First-principles data

hafnium zirconium vanadium nitride Hf₃Zr₂VN₆ (#156), +1% (0001) biaxial strain / AM05 / average DOS within approximately ±0.4 eV of the Fermi level: 0.437 states/eV per atom
L10 PtMn, (100) in-plane biaxial strain of +3%, no out-of-plane cell relaxation / AM05 (remark: doubtful: the run may have ended in a false, metastable or unconverged electronic or spin state) / average DOS within approximately ±0.4 eV of the Fermi level: 0.595 states/eV per atom
ordered InSb₀.₅As₀.₅ (#187), 2 GPa / PBEsol / average DOS within approximately ±0.4 eV of the Fermi level: 0.435 states/eV per atom
Sc5Sn3 (P63/mcm) / PBEsol / average DOS within approximately ±0.4 eV of the Fermi level: 0.772 states/eV per atom